DFT results

Formula	Space group	Method	Remark	Bulk modulus [GPa]
Ta2WN3	Amm2	DFT-PBEsol	-	377
Ir3Zn	No. 47	SevenNet-0 (machine-learned potential)	-	232
NbRuP	F-43m	DFT-HSE06	-	227
LaRhH6	R-3m	SG4	-	72
Zn6SnO8	No. 225	rigid-ion Morse (force field)	-	144
InScO3	No. 161	DFT-PBEsol	-	175
Ba2LaPdO6	No. 225	DFT-PBEsol	-	131
BaMg2Au2	No. 139	DFT-HSE06	-	45
GaB2As2Sb	No. 119	DFT (LDA)	-	105
CaNi4GeP2	No. 123	DFT-HSE06	-	144
Cu2CdGeTe2Se2	Fmm2	DFT-PBEsol	-	59
Sc3Pd2Pt	No. 123	DFT-HSE06	-	126
CaAlSi	P4/nmm	DFT-PBEsol	-	56
Ta3WMo2	No. 123	EAM (force field)	-	225
Ga2SnI6	No. 146	SevenNet-0+D3(BJ) (machine-learned potential)	-	14
Sc3Ni2Zn	No. 123	DFT-PBEsol	-	106
Li2ZnBr2Cl2	No. 35	PET-OMAD-S+D3(BJ) (machine-learned potential)	-	20
AuNi2Sn	No. 123	DFT-HSE06	-	163
Ge5Sb3	Pm-3m	AM05	-	71
MoPtAl2	No. 123	DFT-PBEsol	-	194
KBaSb	No. 216	DFT-PBEsol	-	21
MgPd4Zn2Ga	P4/mmm	DFT-PBEsol	-	147
Mn2Fe2Ni	No. 107	DFT-PBEsol	doubtful	200
Mg3Pd3Zn2	No. 71	PET-MAD-S 1.6 (machine-learned potential)	-	89
InAl4As4Sb	R3m	PET-MAD-S 1.6+D3(BJ) (machine-learned potential)	-	63
ordered Mg0.8Zn0.2O	No. 87	PET-MAD-S 1.6 (machine-learned potential)	-	162
YZrO2	No. 123	DFT-PBEsol	-	188
AgPSe	No. 62	DFT-PBEsol	-	58
ZrCdIn2	No. 123	DFT-HSE06	-	87
Ba2Sr3Pd	No. 71	PET-OMAD-S (machine-learned potential)	-	13
La4Y2O9	P-3m1	DFT-PBEsol	-	131
Rb2Te5	No. 12	PET-OMAD-S (machine-learned potential)	-	18